First-principles data

LiBaSr₂Sc₂GaAs₂O₅ (space group No. 119)
functional: r²SCAN, without spin-orbit coupling, at 300 K
density-of-states mass of the electrons: 0.70 mₑ
density-of-states mass of the holes: 3.93 mₑ